DFT results

monoclinic Cs3RhF6 in C2/m, #12, [010] axis strained by +2%, remaining dimensions unchanged | DFT (r2SCAN) | calculated band gap: 2.71 eV
A15 Cr3Rh in Pm-3n, #223, ε_biax = +0.5% in the (001) plane | DFT (r2SCAN) | calculated band gap: 0.00 eV [experiment: unstrained Cr3Rh (A15, Pm-3n): band gap 0 eV (a metal, no gap)]